Relaxed structures from a DFT study of atomic Si on the ferromagnetic Ni(111) surface; 2.1 Si atoms/nm²

They can include metastable forms, forms that only their symmetry keeps from distorting, and reference structures, such as a clean host or a free molecule. Many lattices were held, and may come from another functional. Learned potentials proposed many of the starting structures, and made any amorphous part.

A slab (54 Ni and 1 Si atoms, net moment 30.5 μB), relaxed in rev-vdW-DF2 with the first 18 atoms held:
55
Lattice="7.4071 0 0 -3.7035 6.4147 0 0 0 23.6" pbc="T T F"
Ni 0 1.425 5.5
Ni 2.469 1.425 5.5
Ni 4.938 1.425 5.5
Ni -1.234 3.564 5.5
Ni 1.234 3.564 5.5
Ni 3.703 3.564 5.5
Ni -2.469 5.702 5.5
Ni 0 5.702 5.5
Ni 2.469 5.702 5.5
Ni 1.234 0.713 7.516
Ni 3.704 0.713 7.516
Ni 6.172 0.713 7.516
Ni 0 2.851 7.516
Ni 2.469 2.851 7.516
Ni 4.938 2.851 7.516
Ni -1.234 4.989 7.516
Ni 1.234 4.989 7.516
Ni 3.704 4.989 7.516
Ni 0.001 0 9.534
Ni 2.468 0.001 9.534
Ni 4.938 0.001 9.531
Ni -1.234 2.138 9.534
Ni 1.234 2.138 9.534
Ni 3.703 2.138 9.534
Ni -2.469 4.277 9.534
Ni -0.001 4.276 9.531
Ni 2.469 4.276 9.531
Ni 0 1.425 11.559
Ni 2.468 1.425 11.559
Ni 4.938 1.424 11.553
Ni -1.233 3.565 11.554
Ni 1.234 3.568 11.551
Ni 3.702 3.565 11.553
Ni -2.469 5.703 11.559
Ni 0.003 5.7 11.551
Ni 2.465 5.7 11.551
Ni 1.234 0.713 13.582
Ni 3.708 0.71 13.572
Ni 6.166 0.71 13.571
Ni 0 2.858 13.572
Ni 2.469 2.857 13.572
Ni 4.938 2.851 13.56
Ni -1.229 4.986 13.572
Ni 1.234 4.989 13.589
Ni 3.697 4.986 13.572
Ni 2.471 0 15.578
Ni 4.937 0 15.584
Ni 7.405 0 15.578
Ni -1.194 2.114 15.588
Ni 1.235 2.14 15.578
Ni 3.663 2.115 15.588
Ni -2.47 4.325 15.587
Ni -0.001 4.276 15.585
Ni 2.469 4.276 15.585
Si 4.941 2.853 17.245

A slab (54 Ni and 1 Si atoms, net moment 30.6 μB), relaxed in rev-vdW-DF2 with the first 18 atoms held:
55
Lattice="7.4071 0 0 -3.7035 6.4147 0 0 0 23.6" pbc="T T F"
Ni 0 1.425 5.5
Ni 2.469 1.425 5.5
Ni 4.938 1.425 5.5
Ni -1.234 3.564 5.5
Ni 1.234 3.564 5.5
Ni 3.703 3.564 5.5
Ni -2.469 5.702 5.5
Ni 0 5.702 5.5
Ni 2.469 5.702 5.5
Ni 1.234 0.713 7.516
Ni 3.704 0.713 7.516
Ni 6.172 0.713 7.516
Ni 0 2.851 7.516
Ni 2.469 2.851 7.516
Ni 4.938 2.851 7.516
Ni -1.234 4.989 7.516
Ni 1.234 4.989 7.516
Ni 3.704 4.989 7.516
Ni 2.471 0.001 9.529
Ni 4.938 0 9.533
Ni 7.405 0.001 9.529
Ni -1.235 2.138 9.533
Ni 1.234 2.139 9.536
Ni 3.703 2.138 9.533
Ni 0 4.276 9.536
Ni 2.468 4.276 9.536
Ni 4.938 4.274 9.529
Ni -2.469 5.702 11.53
Ni -0.003 1.425 11.556
Ni 2.471 1.424 11.556
Ni 4.937 1.425 11.56
Ni -1.237 3.562 11.556
Ni 1.234 3.564 11.562
Ni 3.705 3.562 11.556
Ni 0 5.705 11.556
Ni 2.468 5.705 11.556
Ni 1.234 0.704 13.555
Ni 3.702 0.712 13.585
Ni 6.172 0.713 13.585
Ni 0 2.852 13.576
Ni 2.467 2.851 13.576
Ni 4.937 2.851 13.585
Ni -1.243 4.994 13.556
Ni 1.233 4.988 13.576
Ni 3.71 4.994 13.555
Ni 4.937 0.008 15.59
Ni 1.234 2.112 15.596
Ni 3.71 2.134 15.59
Ni 6.164 2.134 15.59
Ni -2.47 4.281 15.565
Ni -0.022 4.288 15.597
Ni 2.491 4.289 15.596
Ni -3.701 6.413 15.564
Ni -1.239 6.412 15.565
Si 1.237 3.563 17.277

A slab (54 Ni and 1 Si atoms, net moment 30.6 μB), relaxed in rev-vdW-DF2 with the first 18 atoms held:
55
Lattice="7.4071 0 0 -3.7035 6.4147 0 0 0 23.6" pbc="T T F"
Ni 0 1.425 5.5
Ni 2.469 1.425 5.5
Ni 4.938 1.425 5.5
Ni -1.234 3.564 5.5
Ni 1.234 3.564 5.5
Ni 3.703 3.564 5.5
Ni -2.469 5.702 5.5
Ni 0 5.702 5.5
Ni 2.469 5.702 5.5
Ni 1.234 0.713 7.516
Ni 3.704 0.713 7.516
Ni 6.172 0.713 7.516
Ni 0 2.851 7.516
Ni 2.469 2.851 7.516
Ni 4.938 2.851 7.516
Ni -1.234 4.989 7.516
Ni 1.234 4.989 7.516
Ni 3.704 4.989 7.516
Ni 4.938 0 9.534
Ni 7.406 0 9.534
Ni -1.235 2.139 9.532
Ni 1.232 2.14 9.527
Ni 3.706 2.139 9.527
Ni -2.469 4.276 9.532
Ni 0 4.276 9.532
Ni 2.469 4.277 9.534
Ni -1.234 6.412 9.527
Ni -0.001 1.428 11.548
Ni 2.469 1.426 11.523
Ni 4.938 1.428 11.548
Ni 1.232 3.563 11.548
Ni 3.706 3.563 11.548
Ni -2.467 5.7 11.548
Ni -0.002 5.7 11.548
Ni -1.235 3.564 11.553
Ni 2.469 5.702 11.555
Ni 1.242 0.717 13.543
Ni 3.696 0.717 13.544
Ni 2.469 2.842 13.544
Ni 6.172 0.712 13.565
Ni 0 2.85 13.575
Ni 4.937 2.851 13.575
Ni -1.235 4.99 13.575
Ni 1.235 4.99 13.565
Ni 3.702 4.989 13.565
Ni 0.023 0.014 15.58
Ni 2.469 0.004 15.552
Ni 4.914 0.012 15.583
Ni -1.236 2.146 15.577
Ni 1.238 2.137 15.552
Ni 3.699 2.136 15.551
Ni -2.464 4.272 15.577
Ni -0.009 4.271 15.576
Ni 2.467 4.25 15.583
Si 2.474 5.704 17.261

A slab (54 Ni and 1 Si atoms, net moment 29.2 μB), relaxed in rev-vdW-DF2 with the first 18 atoms held:
55
Lattice="7.4071 0 0 -3.7035 6.4147 0 0 0 23.6" pbc="T T F"
Ni 0 1.425 5.5
Ni 2.469 1.425 5.5
Ni 4.938 1.425 5.5
Ni -1.234 3.564 5.5
Ni 1.234 3.564 5.5
Ni 3.703 3.564 5.5
Ni -2.469 5.702 5.5
Ni 0 5.702 5.5
Ni 2.469 5.702 5.5
Ni 1.234 0.713 7.516
Ni 3.704 0.713 7.516
Ni 6.172 0.713 7.516
Ni 0 2.851 7.516
Ni 2.469 2.851 7.516
Ni 4.938 2.851 7.516
Ni -1.234 4.989 7.516
Ni 1.234 4.989 7.516
Ni 3.704 4.989 7.516
Ni 0 0 9.533
Ni 2.47 0 9.531
Ni -1.233 2.138 9.532
Ni 1.233 2.139 9.531
Ni 3.705 2.138 9.523
Ni -2.468 4.276 9.531
Ni 0 4.277 9.533
Ni 2.468 4.278 9.531
Ni 1.235 6.414 9.532
Ni 0 1.427 11.549
Ni 2.474 1.432 11.537
Ni 4.937 1.427 11.542
Ni 3.701 3.556 11.538
Ni -2.467 5.701 11.544
Ni 2.469 5.701 11.55
Ni -1.236 3.563 11.551
Ni 1.238 3.562 11.55
Ni 0.001 5.704 11.55
Ni 1.243 0.721 13.548
Ni 3.706 0.72 13.56
Ni 6.179 0.708 13.572
Ni 4.934 2.844 13.562
Ni -0.002 2.854 13.569
Ni 2.463 2.855 13.587
Ni -1.229 4.986 13.564
Ni 1.23 4.987 13.569
Ni 3.701 4.977 13.55
Si -3.589 6.351 15.463
Ni 1.202 2.122 15.596
Ni 3.682 2.149 15.565
Ni 6.157 2.163 15.573
Ni -2.463 4.268 15.565
Ni 0 4.272 15.566
Ni 2.467 4.316 15.598
Ni -1.229 6.411 15.564
Ni 1.194 6.411 15.567
Ni 6.422 0.548 17.215

A slab (54 Ni and 1 Si atoms, net moment 29.2 μB), relaxed in rev-vdW-DF2 with the first 18 atoms held:
55
Lattice="7.4071 0 0 -3.7035 6.4147 0 0 0 23.6" pbc="T T F"
Ni 0 1.425 5.5
Ni 2.469 1.425 5.5
Ni 4.938 1.425 5.5
Ni -1.234 3.564 5.5
Ni 1.234 3.564 5.5
Ni 3.703 3.564 5.5
Ni -2.469 5.702 5.5
Ni 0 5.702 5.5
Ni 2.469 5.702 5.5
Ni 1.234 0.713 7.516
Ni 3.704 0.713 7.516
Ni 6.172 0.713 7.516
Ni 0 2.851 7.516
Ni 2.469 2.851 7.516
Ni 4.938 2.851 7.516
Ni -1.234 4.989 7.516
Ni 1.234 4.989 7.516
Ni 3.704 4.989 7.516
Ni 2.468 -0.001 9.533
Ni -1.232 2.14 9.523
Ni 1.235 2.139 9.533
Ni 3.701 2.14 9.527
Ni -2.469 4.277 9.534
Ni 0 4.276 9.532
Ni 2.469 4.276 9.534
Ni -3.703 6.414 9.534
Ni 1.234 6.412 9.527
Ni -0.002 1.431 11.545
Ni 2.468 1.428 11.545
Ni 4.944 1.429 11.52
Ni -1.231 3.56 11.545
Ni 0.002 5.7 11.546
Ni 1.233 3.563 11.556
Ni 3.704 3.56 11.552
Ni -2.469 5.702 11.554
Ni 2.466 5.704 11.552
Ni 3.723 0.725 13.531
Ni 1.236 0.71 13.57
Ni 6.177 0.72 13.554
Ni 0.005 2.854 13.587
Ni 2.465 2.853 13.577
Ni 4.946 2.854 13.556
Ni -1.236 4.992 13.57
Ni 1.235 4.985 13.576
Ni 3.695 4.984 13.564
Si 2.575 0.059 15.462
Ni 1.242 2.106 15.604
Ni 3.705 2.144 15.563
Ni 6.165 2.136 15.554
Ni 4.918 4.249 15.573
Ni -0.021 4.296 15.601
Ni 2.45 4.265 15.578
Ni 1.238 6.414 15.562
Ni 3.662 6.412 15.567
Ni -2.224 5.862 17.217

A slab (54 Ni and 1 Si atoms, net moment 29.8 μB), relaxed in rev-vdW-DF2 with the first 18 atoms held:
55
Lattice="7.4071 0 0 -3.7035 6.4147 0 0 0 23.6" pbc="T T F"
Ni 0 1.425 5.5
Ni 2.469 1.425 5.5
Ni 4.938 1.425 5.5
Ni -1.234 3.564 5.5
Ni 1.234 3.564 5.5
Ni 3.703 3.564 5.5
Ni -2.469 5.702 5.5
Ni 0 5.702 5.5
Ni 2.469 5.702 5.5
Ni 1.234 0.713 7.516
Ni 3.704 0.713 7.516
Ni 6.172 0.713 7.516
Ni 0 2.851 7.516
Ni 2.469 2.851 7.516
Ni 4.938 2.851 7.516
Ni -1.234 4.989 7.516
Ni 1.234 4.989 7.516
Ni 3.704 4.989 7.516
Ni 0.001 0 9.529
Ni -1.233 2.14 9.53
Ni 1.233 2.139 9.535
Ni 3.703 2.14 9.531
Ni -2.47 4.278 9.53
Ni 0.001 4.275 9.532
Ni 2.471 4.277 9.531
Ni -1.236 6.414 9.531
Ni 1.235 6.414 9.528
Ni 2.473 1.423 11.547
Ni 4.937 1.421 11.54
Ni 3.703 3.566 11.55
Ni -2.474 5.703 11.549
Ni 0.002 5.708 11.544
Ni 2.47 5.705 11.543
Ni -0.004 1.432 11.558
Ni -1.23 3.56 11.551
Ni 1.231 3.562 11.557
Ni -1.227 4.977 13.545
Ni 1.228 0.723 13.562
Ni 3.707 0.711 13.56
Ni 6.18 0.721 13.582
Si -0.003 2.842 13.561
Ni 2.457 2.85 13.563
Ni 4.955 2.846 13.556
Ni 1.23 4.976 13.56
Ni 3.701 4.991 13.56
Ni 2.478 0.032 15.548
Ni 1.223 2.145 15.549
Ni 3.707 2.132 15.547
Ni 0.041 4.263 15.548
Ni 4.895 4.253 15.547
Ni 4.942 0.005 15.566
Ni -1.217 2.159 15.57
Ni 2.473 4.283 15.563
Ni -3.691 6.412 15.583
Ni -1.264 4.973 17.301

A slab (54 Ni and 1 Si atoms, net moment 30 μB), relaxed in rev-vdW-DF2 with the first 18 atoms held:
55
Lattice="7.4071 0 0 -3.7035 6.4147 0 0 0 23.6" pbc="T T F"
Ni 0 1.425 5.5
Ni 2.469 1.425 5.5
Ni 4.938 1.425 5.5
Ni -1.234 3.564 5.5
Ni 1.234 3.564 5.5
Ni 3.703 3.564 5.5
Ni -2.469 5.702 5.5
Ni 0 5.702 5.5
Ni 2.469 5.702 5.5
Ni 1.234 0.713 7.516
Ni 3.704 0.713 7.516
Ni 6.172 0.713 7.516
Ni 0 2.851 7.516
Ni 2.469 2.851 7.516
Ni 4.938 2.851 7.516
Ni -1.234 4.989 7.516
Ni 1.234 4.989 7.516
Ni 3.704 4.989 7.516
Ni 2.469 0.004 9.536
Ni -1.235 2.141 9.535
Ni 1.238 2.136 9.536
Ni 3.7 2.136 9.536
Ni -2.467 4.275 9.535
Ni -0.002 4.275 9.535
Ni 2.469 4.282 9.53
Ni 1.239 6.412 9.53
Ni 3.698 6.412 9.53
Ni 0.012 1.428 11.548
Si 2.469 1.425 11.524
Ni 4.925 1.428 11.548
Ni 1.238 3.551 11.548
Ni 3.699 3.551 11.548
Ni -2.461 5.711 11.548
Ni -0.009 5.711 11.548
Ni 2.469 5.702 11.549
Ni -1.235 3.564 11.551
Ni 1.241 0.717 13.549
Ni 3.696 0.717 13.548
Ni 2.468 2.842 13.548
Ni 6.172 0.712 13.553
Ni -0.006 2.854 13.578
Ni 4.944 2.854 13.577
Ni -1.235 4.982 13.578
Ni 1.234 4.989 13.552
Ni 3.703 4.989 13.553
Ni 0.03 0.017 15.559
Ni 2.469 0.004 15.555
Ni 4.906 0.018 15.557
Ni 1.238 2.136 15.555
Ni 3.7 2.136 15.555
Ni 6.172 2.13 15.577
Ni 2.469 4.24 15.558
Ni 0.007 4.28 15.578
Ni 4.931 4.28 15.577
Ni 2.465 5.7 17.313
